crystal & case & functional & remark & μ$_{cell}$(after adsorption) − μ$_{cell}$(before adsorption), positive for the positive end outward [e Å] & ZPVE contribution to the adsorption energy [eV] & entropy of adsorption in the harmonic approximation at 250 °C and 1 bar [J/(mol K)] \\
\hline
methylated amorphous SiO2 (a model of SiOCH), with 2.8 Si-CH3 and 1.4 OH per nm², carrying the product of O-H* + Mo(NtBu)2(NMe2)2 → O-Mo(NtBu)2(NMe2)* + HNMe2 & H2 adsorbed, 1.45 nm² cell & r2SCAN+rVV10 & one patch of a glass that a learned potential made; the reference surface relaxed to a lower form; the slab may have a lower form & -0.01 & 0.06 & -76 \\